At the DFT-PBEsol level, tetragonal PuIr2Si2 in #129 (+2.25% uniaxial strain along [110]) (remark: not the ground state) shows a mean transverse strain of -0.731 %.
According to DFT-r2SCAN, nine-layer rhombohedral barium ruthenate (+0.75% uniaxial strain along [1-100]) has a mean transverse strain of -0.204 %.